DFT results

crystal, space group, system, method, result
MnTiF6, Fm-3m, "(001) surface, 7.9 Å film", HSE06 hybrid DFT, ionization energy 8.78 eV
CaCoSb2, P4/nmm, -, r2SCAN meta-GGA, net magnetic moment 0.25 μB/atom